First-principles data

According to r²SCAN+rVV10, (001)-oriented polar orthorhombic HfO2 (space group Pca2_1) between short-circuited (110)-oriented tungsten electrodes (8 cation planes thick, bcc W strained to fit the film, abrupt single-domain model, polarization counted from cubic fluorite, with 1/2 N added for each outermost cation at its top interface, polarized toward the top interface) (remark: not checked against measurements) has an out-of-plane electric field E_film (negative if opposed to the polarization P) of 1.0 MV/cm. According to LDA on r²SCAN+rVV10 geometries, a short-circuited capacitor of tetragonal P4mm PbZr0.5Ti0.5O3(001) with TiN(001) electrodes (17 cation planes thick, ending in PbO, ordered alloy, rock-salt TiN strained to fit the film, abrupt single-domain model) (remark: not checked against measurements; the electrode is strained by up to 5.5%; sensitive to spin; a band edge is near the Fermi level in r2SCAN+rVV10, so carriers may spill into the film) has an out-of-plane electric field E_film (negative if opposed to the polarization P) of 1.1 MV/cm. According to PBEsol on r²SCAN+rVV10 geometries, a shorted capacitor of polar (Pca21) Hf0.5Zr0.5O2 (111) between Pt(111) electrodes (6 cation planes thick, ordered alloy, fcc Pt strained to fit the film, abrupt single-domain model, polarization counted from cubic fluorite, with Al in place of all the outermost cations and 1/2 O removed for each outermost cation at its top interface, polarized away from the top interface) (remark: not checked against measurements; an electrode reconstructed) has an out-of-plane electric field E_film (negative if opposed to the polarization P) of -0.4 MV/cm. At the PBEsol in Quantum ESPRESSO on r²SCAN+rVV10 geometries level, a shorted capacitor of tetragonal (P4mm) BaTiO3 (001) between Ru-ended RuAl(001) electrodes (17 cation planes thick, ending in TiO2, CsCl-type RuAl strained to fit the film, abrupt single-domain model) (remark: not checked against measurements; the electrode is strained by up to 5.9%; carriers spilled into the film in r2SCAN+rVV10, so barriers and fields reflect a pinned band edge, not the interface) shows an out-of-plane electric field E_film (negative if opposed to the polarization P) of -1.9 MV/cm. According to PBEsol on r²SCAN+rVV10 geometries, the TiN/o-ZrO2/TiN stack in short circuit ((001)-oriented Pca2_1 film, Ti-terminated (111) electrodes) (8 cation planes thick, rock-salt TiN strained to fit the film, abrupt single-domain model, polarization counted from cubic fluorite, with 1/2 N added for each outermost cation at its top interface, polarized away from the top interface) (remark: not checked against measurements; a band edge is near the Fermi level in r2SCAN+rVV10, so carriers may spill into the film) has an out-of-plane electric field E_film (negative if opposed to the polarization P) of -3.1 MV/cm. At the TASK on r²SCAN+rVV10 geometries level, a tetragonal PbZr0.5Ti0.5O3(001) thin film (space group P4mm) with gold (001) top and bottom electrodes shorted together (t = 17 cation planes, (Zr,Ti)O2 at both ends, ordered alloy, fcc Au electrode adopting the film lattice, abrupt interfaces, monodomain) (remark: not checked against measurements; sensitive to the k-mesh) shows an out-of-plane electric field E_film (negative if opposed to the polarization P) of -4.2 MV/cm. At the RPBE on r²SCAN+rVV10 geometries level, a shorted capacitor of tetragonal (P4mm) PbZr0.5Ti0.5O3 (001) between Ni-ended NiAl(001) electrodes (16 cation planes thick, ending in (Zr,Ti)O2 below and PbO above, ordered alloy, CsCl-type NiAl strained to fit the film, abrupt single-domain model, polarized toward the top interface) (remark: not checked against measurements) shows an out-of-plane electric field E_film (negative if opposed to the polarization P) of -2.0 MV/cm. According to LDA on r²SCAN+rVV10 geometries, (001)-oriented polar orthorhombic Hf0.5Zr0.5O2 (space group Pca2_1) between short-circuited (110)-oriented tungsten electrodes (8 cation planes, ordered alloy film, bcc W strained in-plane to the film, monodomain with abrupt interfaces, P from cubic fluorite, top electrode's first atomic layer swapped entirely for Mo, up-polarized (toward the top interface)) (remark: not checked against measurements) has an out-of-plane electric field E_film (negative if opposed to the polarization P) of 0.5 MV/cm. According to PBEsol on r²SCAN+rVV10 geometries, a shorted capacitor of tetragonal (P4mm) KNbO3 (001) between Rh-ended RhAl(001) electrodes (16 cation planes thick, ending in NbO2 below and KO above, CsCl-type RhAl strained to fit the film, abrupt single-domain model, polarized toward the top interface) (remark: not checked against measurements; the electrode is strained by up to 5.6%; sensitive to the k-mesh; carriers spilled into the film in r2SCAN+rVV10, so barriers and fields reflect a pinned band edge, not the interface) has an out-of-plane electric field E_film (negative if opposed to the polarization P) of -0.5 MV/cm. According to TASK on r²SCAN+rVV10 geometries, (0001)-oriented wurtzite Al0.67Sc0.33N between short-circuited titanium-terminated TiN(111) electrodes (8 cation planes thick, ordered alloy with zigzag chains of the rarer cation, rock-salt TiN strained to fit the film, abrupt single-domain model, with Sc in place of all the outermost cations at its top interface, polarized away from the top interface) (remark: not checked against measurements; the electrode is strained by up to 5.6%; carriers spilled into the film in r2SCAN+rVV10, so barriers and fields reflect a pinned band edge, not the interface) has an out-of-plane electric field E_film (negative if opposed to the polarization P) of 16.1 MV/cm. At the RPBE on r²SCAN+rVV10 geometries level, the TiN/o-Hf0.5Zr0.5O2/TiN stack in short circuit ((001)-oriented Pca2_1 film, Ti-terminated (111) electrodes) (ordered-alloy film of 8 cation layers, rocksalt TiN strained to the film lattice, monodomain with sharp interfaces, P relative to cubic fluorite, 1/2 N added per outermost cation at the top interface, P directed away from the top electrode) (remark: not checked against measurements; the film became distorted at an interface) shows an out-of-plane electric field E_film (negative if opposed to the polarization P) of -4.5 MV/cm. At the PBEsol on r²SCAN+rVV10 geometries level, (111)-oriented polar orthorhombic Hf0.5Zr0.5O2 (space group Pca2_1) between short-circuited (0001)-oriented ruthenium electrodes (6 cation planes thick, ordered alloy, hcp Ru strained to fit the film, abrupt single-domain model, polarization counted from cubic fluorite, with Mo in place of all the outermost cations and 1 O added for each outermost cation at its top interface, polarized toward the top interface) (remark: not checked against measurements; rough, as the potential in the film isn't linear; the film became distorted at an interface) shows an out-of-plane electric field E_film (negative if opposed to the polarization P) of 1.9 MV/cm. According to TASK on r²SCAN+rVV10 geometries, a slab of hexagonal wurtzite Al0.86Sc0.14N(0001) in contact on both sides with the Mo-terminated surface of short-circuited MoN(0001) electrodes (abrupt-interface single-domain slab with 8 cation planes, minority cations forming ordered zigzag chains, film lattice imposed in plane on NiAs-type MoN) (remark: not checked against measurements) has an out-of-plane electric field E_film (negative if opposed to the polarization P) of 3.6 MV/cm. At the PBEsol on r²SCAN+rVV10 geometries level, a shorted MIM structure with nitrogen-terminated TiN(111) plates and a (100)-oriented P42/nmc HfO2 dielectric (8 cation planes thick, polar-phase lattice imposed, pseudocubic Miller indices, fourfold axis in the interface plane along the polar phase's long axis, rock-salt TiN strained to the film, atomically sharp single-domain model) (remark: not checked against measurements; an electrode reconstructed) shows an OOP electric field magnitude in the film of 0.4 MV/cm. At the PBEsol on r²SCAN+rVV10 geometries level, (001)-oriented polar orthorhombic Hf0.5Zr0.5O2 (space group Pca2_1) between short-circuited (110)-oriented molybdenum electrodes (8 cation planes thick, ordered alloy, bcc Mo strained to fit the film, abrupt single-domain model, polarization counted from cubic fluorite, with 1/2 O removed and 1/2 N added for each outermost cation at its top interface, polarized away from the top interface) (remark: not checked against measurements) shows an out-of-plane electric field E_film (negative if opposed to the polarization P) of 0.4 MV/cm. According to TASK on r²SCAN+rVV10 geometries, a short-circuited metal-insulator-metal stack (metal: Ta(111), insulator: wurtzite Al0.86B0.14N(0001)) (8 cation planes thick, ordered alloy with zigzag chains of the minority cation, bcc Ta strained to the film, single domain) (remark: not checked against measurements; an electrode reconstructed; an interface reacted) has an out-of-plane electric field E_film (negative if opposed to the polarization P) of -2.2 MV/cm. According to LDA on r²SCAN+rVV10 geometries, the VN/o-ZrO2/VN stack in short circuit ((001)-oriented Pca2_1 film, V-terminated (111) electrodes) (single-domain slab with 8 cation planes, rock-salt-structured VN strained to match it, abrupt contacts, P = 0 for cubic fluorite) (remark: not checked against measurements; the electrode is strained by up to 5.0%) has an out-of-plane electric field E_film (negative if opposed to the polarization P) of 2.1 MV/cm. At the PBEsol on r²SCAN+rVV10 geometries level, a tetragonal PbZr0.5Ti0.5O3(001) thin film (space group P4mm) with chromium (001) top and bottom electrodes shorted together (16 cation planes thick, ending in (Zr,Ti)O2 below and PbO above, ordered alloy, bcc Cr strained to fit the film, abrupt single-domain model, polarized away from the top interface) (remark: not checked against measurements; sensitive to spin; carriers spilled into the film in r2SCAN+rVV10, so barriers and fields reflect a pinned band edge, not the interface) shows an out-of-plane electric field E_film (negative if opposed to the polarization P) of -0.8 MV/cm. According to PBEsol on r²SCAN+rVV10 geometries, a shorted capacitor of polar (Pca21) ZrO2 (111) between Ru(0001) electrodes (8 cation planes thick, hcp Ru strained to fit the film, abrupt single-domain model, polarization counted from cubic fluorite) (remark: not checked against measurements) has an out-of-plane electric field E_film (negative if opposed to the polarization P) of 1.1 MV/cm.